{"formula": "amorphous oxide with a metal composition of In:Ga:Zn = 1:4:1", "case": "Ga atom (neighbours O at 1.79, 1.88 and 1.92 Å; nearest metal In at 3.12 Å; 1.79 Å from the defect) with the most spin in its sphere at an O vacancy (charge +1; the missing O was bonded to 1 In and 2 Ga; nearest metals In at 1.4 Å, Ga at 1.8 Å, Ga at 3.2 Å, Ga at 3.3 Å and Ga at 3.4 Å)", "xc": "LAK on r2SCAN geometries", "remark": "not checked against measurements; a learned potential made the glass; the isotropic part lacks core polarization; this form is never the stable one in HSE06", "isotropic component of the ⁶⁹Ga hyperfine coupling tensor [MHz]": 1100, "smallest-magnitude ⁶⁹Ga A-tensor principal value [MHz]": 1040, "intermediate-magnitude principal value of the ⁶⁹Ga hyperfine tensor [MHz]": 1043, "⁶⁹Ga hyperfine tensor eigenvalue of greatest magnitude [MHz]": 1216}
{"formula": "amorphous In-Ga-O with In:Ga = 1:5", "case": "Ga atom (neighbours O at 1.83, 1.88, 1.97, 2.01 and 2.04 Å; H at 2.05 Å; nearest metal Ga at 2.98 Å; 2.03 Å from the defect) at an O vacancy holding one H (charge 0; as H on metal; the missing O was bonded to 3 Ga; nearest metals Ga at 1.8 Å, Ga at 2.0 Å, Ga at 2.7 Å, Ga at 3.1 Å and Ga at 3.4 Å)", "xc": "LAK on r2SCAN geometries", "remark": "not checked against measurements; a learned potential made the glass; the isotropic part lacks core polarization; this form is never the stable one in HSE06", "isotropic component of the ⁶⁹Ga hyperfine coupling tensor [MHz]": 85.0, "smallest-magnitude ⁶⁹Ga A-tensor principal value [MHz]": 80.0, "intermediate-magnitude principal value of the ⁶⁹Ga hyperfine tensor [MHz]": 81.0, "⁶⁹Ga hyperfine tensor eigenvalue of greatest magnitude [MHz]": 94.0}
{"formula": "amorphous Ga-Zn-O with Ga:Zn = 5:1", "case": "Ga atom (neighbours O at 1.85, 1.87, 1.91 and 1.94 Å; nearest metal Ga at 2.66 Å; 2.3 Å from the defect) at an O vacancy holding one H (charge 0; as H on metal; the missing O was bonded to 2 Ga and 2 Zn; nearest metals Zn at 1.8 Å, Ga at 1.9 Å, Zn at 2.2 Å, Ga at 2.3 Å and Ga at 3.2 Å)", "xc": "HSE06 on r2SCAN geometries", "remark": "not checked against measurements; a learned potential made the glass; this method's Ga and In couplings were 30 to 70% too small in two measured radicals; the isotropic part lacks core polarization; this form is never the stable one in HSE06", "isotropic component of the ⁶⁹Ga hyperfine coupling tensor [MHz]": 439, "smallest-magnitude ⁶⁹Ga A-tensor principal value [MHz]": 392, "intermediate-magnitude principal value of the ⁶⁹Ga hyperfine tensor [MHz]": 398, "⁶⁹Ga hyperfine tensor eigenvalue of greatest magnitude [MHz]": 527}
{"formula": "amorphous Ga-Zn-O with Ga:Zn = 2:1", "case": "Ga atom (neighbours O at 1.85, 1.85 and 1.95 Å; nearest metal Ga at 3.12 Å; 1.79 Å from the defect) with the most spin in its sphere at an O vacancy (charge +1; the missing O was bonded to 2 Ga and 1 Zn; nearest metals Ga at 1.8 Å, Zn at 2.4 Å, Ga at 3.0 Å, Ga at 3.1 Å and Ga at 3.2 Å)", "xc": "HSE06 on r2SCAN geometries", "remark": "not checked against measurements; a learned potential made the glass; this method's Ga and In couplings were 30 to 70% too small in two measured radicals; the isotropic part lacks core polarization; this form is never the stable one in HSE06", "isotropic component of the ⁶⁹Ga hyperfine coupling tensor [MHz]": 3450, "smallest-magnitude ⁶⁹Ga A-tensor principal value [MHz]": 3365, "intermediate-magnitude principal value of the ⁶⁹Ga hyperfine tensor [MHz]": 3366, "⁶⁹Ga hyperfine tensor eigenvalue of greatest magnitude [MHz]": 3618}
{"formula": "amorphous Ga2O3", "case": "Ga atom (neighbours O at 1.82, 1.92, 1.94 and 1.95 Å; H at 1.77 Å; nearest metal Ga at 3.10 Å; 1.77 Å from the defect) at interstitial H (charge 0; as H on metal; nearest metals Ga at 1.8 Å, Ga at 2.3 Å, Ga at 2.7 Å, Ga at 3.0 Å and Ga at 3.0 Å)", "xc": "LAK on r2SCAN geometries", "remark": "a learned potential made the glass; the isotropic part lacks core polarization; this form is never the stable one in HSE06", "isotropic component of the ⁶⁹Ga hyperfine coupling tensor [MHz]": -111, "smallest-magnitude ⁶⁹Ga A-tensor principal value [MHz]": -84.0, "intermediate-magnitude principal value of the ⁶⁹Ga hyperfine tensor [MHz]": -123, "⁶⁹Ga hyperfine tensor eigenvalue of greatest magnitude [MHz]": -125}
{"formula": "a-InGaZnO4", "case": "Ga atom (neighbours O at 1.81, 1.84, 1.86 and 1.91 Å; nearest metal Zn at 3.10 Å; 2.97 Å from the defect) at interstitial H (charge 0; as H on metal; nearest metals Zn at 1.6 Å, In at 2.0 Å, Zn at 2.5 Å, Zn at 2.7 Å and Ga at 3.0 Å)", "xc": "r²SCAN", "remark": "a learned potential made the glass; the structure isn't a minimum in HSE06; this method's Ga and In couplings were 30 to 70% too small in two measured radicals; the isotropic part lacks core polarization; this form is never the stable one in HSE06", "isotropic component of the ⁶⁹Ga hyperfine coupling tensor [MHz]": -24.2, "smallest-magnitude ⁶⁹Ga A-tensor principal value [MHz]": -23.3, "intermediate-magnitude principal value of the ⁶⁹Ga hyperfine tensor [MHz]": -24.4, "⁶⁹Ga hyperfine tensor eigenvalue of greatest magnitude [MHz]": -25.0}
{"formula": "amorphous In-Ga-O with In:Ga = 2:1", "case": "Ga atom (neighbours O at 1.87, 1.88, 1.90 and 1.91 Å; nearest metal In at 3.14 Å; 4.4 Å from the defect) at an O vacancy (charge +1; the missing O was bonded to 4 In; nearest metals In at 2.1 Å, In at 2.2 Å, In at 2.3 Å, In at 2.7 Å and Ga at 3.6 Å)", "xc": "r²SCAN", "remark": "not checked against measurements; a learned potential made the glass; this method's Ga and In couplings were 30 to 70% too small in two measured radicals; the isotropic part lacks core polarization; this form is never the stable one in HSE06", "isotropic component of the ⁶⁹Ga hyperfine coupling tensor [MHz]": 61.6, "smallest-magnitude ⁶⁹Ga A-tensor principal value [MHz]": 59.0, "intermediate-magnitude principal value of the ⁶⁹Ga hyperfine tensor [MHz]": 59.5, "⁶⁹Ga hyperfine tensor eigenvalue of greatest magnitude [MHz]": 66.2}
{"formula": "amorphous oxide with a metal composition of In:Ga:Zn = 1:3:6", "case": "Ga atom (neighbours O at 1.81, 1.82 and 1.93 Å; nearest metal Ga at 2.65 Å; 1.89 Å from the defect) with the most spin in its sphere at an O vacancy holding one H (charge 0; as H on metal; the missing O was bonded to 1 In, 2 Ga and 1 Zn; nearest metals Ga at 1.7 Å, Ga at 1.9 Å, Zn at 1.9 Å, In at 2.6 Å and Ga at 3.2 Å)", "xc": "r²SCAN", "remark": "not checked against measurements; a learned potential made the glass; this method's Ga and In couplings were 30 to 70% too small in two measured radicals; the isotropic part lacks core polarization; this form is never the stable one in HSE06", "isotropic component of the ⁶⁹Ga hyperfine coupling tensor [MHz]": 1029, "smallest-magnitude ⁶⁹Ga A-tensor principal value [MHz]": 969, "intermediate-magnitude principal value of the ⁶⁹Ga hyperfine tensor [MHz]": 975, "⁶⁹Ga hyperfine tensor eigenvalue of greatest magnitude [MHz]": 1144}